Calculated properties

With r²SCAN+D4, we obtain for the (010) surface of Ga4N2PAs in Cm (3.5 Å film) an ionization energy of 5.6 eV.
With r2SCAN meta-GGA, we obtain for the (010) surface of Al3B2P4As in Cm (3.6 Å film) an ionization energy of 5.8 eV.
Calculations on a (110)-oriented surface of GeSi2 in I4_1/amd (6.9 Å thick hydrogen-passivated film) with HISS yield an ionization energy of 5.9 eV.
Calculations on a (100)-oriented surface of Cd2SnSiP4 in I-4 (film 11.5 angstroms in thickness) with HISS yield an ionization energy of 5.6 eV.
Calculations on a (110)-oriented surface of antimony oxysulfide in Cmc2_1 (film 7.4 angstroms in thickness) with vdW-DF-cx yield an ionization energy of 5.7 eV.
Calculations on a (010)-oriented surface of Ga5NPAs3 in Cm (film 7.6 angstroms in thickness) with HSE06 hybrid DFT yield an ionization energy of 5.6 eV.
With DFT (PBEsol), we obtain for a (11-20)-oriented surface of delafossite ScAgO2 in R-3m (film 4.8 angstroms in thickness) an ionization energy of 4.7 eV.
With DFT (PBEsol), we obtain for the (110) surface of BeCN2 in I-42d (5.4 Å film) an ionization energy of 6.6 eV.
With HSEsol, we obtain for In substituting for Pb in a sheet of CaPb2O2Cl2 (1 in 10) (remark: doubtful) an ionization energy of 5.7 eV.
Calculations on a (100)-oriented surface of Cu2GeSSe2 in Cmc2_1 (film 11.5 angstroms in thickness) with HSE06 hybrid DFT yield an ionization energy of 5.5 eV.
Calculations on the (110) surface of AgBiF4 in I41md (10.8 Å film) with HISS+SOC yield an ionization energy of 8.5 eV.
Calculations on the (110) surface of Sn2GeSi in I-42d (6.4 Å film, hydrogen-capped) with HISS yield an ionization energy of 5.2 eV.
With HSEsol+SOC, we obtain for the (110) surface of La2AuP2O in C2/m (11.9 Å film) an ionization energy of 3.1 eV.
Calculations on a two-dimensional (2D) nanosheet of BiIn2Sb3Te9 in Cm (2-layer) with r²SCAN+D3(BJ)-ATM yield an ionization energy of 5.1 eV.
With DFT (PBEsol), we obtain for the (11-20) surface of BaMoF6 in R-3m (3.7 Å film) an ionization energy of 4.8 eV.
Calculations on the (100) surface of Li5CuO4 in P-1 (9.9 Å film) with HISS yield an ionization energy of 6.0 eV.